Simulation summary

Formula; Space group; Case; Method; Remark; Result
iridium ruthenium nickel germanide (IrRu2NiGe2); P-4m2, No. 115; (001) facet, 12.5 Å film; PBEsol; -; DOS within ~0.2 eV of EF 1.502 states/eV per atom
ordered Hf0.5Ti0.5O2(010) surface; P21212, No. 18; 10.1 Å film; MACE-MPA-0+D3(BJ) (machine-learned potential); -; surface energy per unit area 1.4 J m⁻²
ordered Sn0.5Ge0.5Se2; P2/m, No. 10; freestanding sheet, 2 layers; PBE+D3(BJ); doubtful; work function 5.7 eV
ordered Ge0.5Si0.5O2(100) surface; P-421m, No. 113; 8.6 Å film; LDA; -; ionization potential (IP) 8.8 eV